With r2SCAN+rVV10, we obtain for the reaction HfCl4 → HfCl3* + Cl* at a full inhibitor layer of dichlorodimethylsilane (bound by SiMe2Cl2 + H* → SiC2H6Cl* + HCl; 3.3 per nm²), less one molecule per cell, on a-HfO$_2$ with a surface OH coverage of 6.7 per nm² (1.19 nm² supercell) (remark: an unconfirmed saddle; one patch of a glass that a learned potential made) a d$_{TS}$(Hf–O), reacting atoms of 2.12 Å, a min of the two reacting Cl-Hf distances at the TS of 2.54 Å and a longer forming-or-breaking Cl-Hf distance at the TS of 3.31 Å.